First-principles data

Ce2Ga3Sn3 (Pmmm); r2SCAN; enthalpy of formation -0.53 eV/atom
Mo6CsTe7 (R-3, #148); r²SCAN+rVV10; compression modulus 35 GPa
Al4Pt2Mn (R-3m, #166); r²SCAN+rVV10; elongation of the equilibrium crystal shape 1.01; equilibrium crystal shape (ECS) flatness 1; fraction of the Wulff shape covered by the predominant {hkl} family 42 %; average surface energy of the equilibrium crystal shape 1.672 J/m2; energy of formation of a 5 nm nanocrystal -0.658 eV/atom; particle sphericity from the Wulff construction 0.93
RuNiNd (Imma, #74); r2SCAN (remark: 4f moments left out; the magnetic order is undecided); total magnetic moment per atom 0.06 μ_B/atom
Mo3ZrMgO12(010) surface (Pna21, #33), on: anion; r2SCAN; E_ads(H) on an anion 0.05 eV
AlCdSbTe (Pmn21, #31); HSE06+D3; total magnetic moment per atom 0.00 μ_B/atom
Ba2TiSi2O8 (P4bm); HSE06; computed band-gap energy 5.85 eV
NiBa6Na2 (Fm-3m, #225); r2SCAN; enthalpy of formation 0.00 eV/atom
SnCdNa2S4 (I-4, #82); HSE06; enthalpy of formation -0.90 eV/atom
Pd2Rh7La3 (R-3m, #166); r2SCAN; density 10.24 g/cm^3; energy above the convex hull of competing phases 13 meV atom⁻¹; atomisation energy per atom 5.44 eV/atom; electronic DOS g(EF) 0.78 per eV per atom
Sr3MoO6 (R-3), (10-14) surface; r²SCAN+rVV10; γ_surf 1.00 J/m2
HfVO4 (P2/c); HSEsol; enthalpy of formation -3.19 eV/atom